DFT-r2SCAN gives Sb in dilute solid solution in Co25Ni4 in No. 217 a heat of solution of Sb of 0.40 eV, a heat of solution of Sb at saturation of 0.82 eV and a change of volume by one atom of Sb of 8.0 Å³.

DFT-r2SCAN gives a dilute Sb solute in NiPdSi2 in P21/m a heat of solution of Sb of 0.95 eV, a heat of solution of Sb at saturation of 0.98 eV and a change of volume by one atom of Sb of 11.0 Å³.

DFT-r2SCAN predicts that a dilute Sb solute in Co2N in Pnnm has a heat of solution of Sb of 3.58 eV, a heat of solution of Sb at saturation of 3.77 eV and a change of volume by one atom of Sb of 13.9 Å³.

DFT-r2SCAN gives Sb in dilute solid solution in Zr2CN in No. 166 a heat of solution of Sb of 4.22 eV, a heat of solution of Sb at saturation of 4.22 eV and a change of volume by one atom of Sb of 5.4 Å³.

DFT-r2SCAN predicts that Sb in dilute solid solution in Hf2MoC3 in No. 164 has a heat of solution of Sb of 3.93 eV, a heat of solution of Sb at saturation of 3.93 eV and a change of volume by one atom of Sb of 6.8 Å³.

DFT-r2SCAN predicts that Sb in dilute solid solution in Ta3B2 in No. 127 has a heat of solution of Sb of 3.03 eV, a heat of solution of Sb at saturation of 3.31 eV and a change of volume by one atom of Sb of 18.2 Å³.

DFT-r2SCAN predicts that a dilute Sb solute in Co6Si2B in P-62m has a heat of solution of Sb of 1.55 eV, a heat of solution of Sb at saturation of 1.74 eV and a change of volume by one atom of Sb of 9.6 Å³.

DFT-r2SCAN gives Sb in dilute solid solution in Zr2Co3Ga in No. 194 a heat of solution of Sb of -0.63 eV, a heat of solution of Sb at saturation of 1.03 eV and a change of volume by one atom of Sb of 7.7 Å³.

DFT-r2SCAN predicts that Sb in dilute solid solution in tetragonal Cr2B has a heat of solution of Sb of 3.05 eV, a heat of solution of Sb at saturation of 3.35 eV and a change of volume by one atom of Sb of 9.4 Å³.

DFT-r2SCAN predicts that Sb in dilute solid solution in ordered Hf0.5Zr0.5Ge2 in No. 38 has a heat of solution of Sb of 0.64 eV, a heat of solution of Sb at saturation of 0.82 eV, a change of volume by one atom of Sb of 9.1 Å³ and an excess of the heat at saturation over that from the element of 0.18 eV.

DFT-r2SCAN predicts that Sb in dilute solid solution in CoNi3Si4 in No. 6 has a heat of solution of Sb of 1.27 eV, a heat of solution of Sb at saturation of 1.27 eV, a change of volume by one atom of Sb of 9.7 Å³ and an excess of the heat at saturation over that from the element of 0.00 eV.

DFT-r2SCAN gives Sb in dilute solid solution in C49 HfSi2 a heat of solution of Sb of 1.19 eV, a heat of solution of Sb at saturation of 1.19 eV and a change of volume by one atom of Sb of 10.1 Å³.